crystal & space group & case & functional & density of states within about 0.4 eV of the Fermi level [states/eV per atom] \\
\hline
Sr$_2$PdAg$_3$Zn$_4$ & No. 115 & Hg-on-Zn substitution (HgZn) (site 1 of 3), 12.5% Hg & TM & 0.464 \\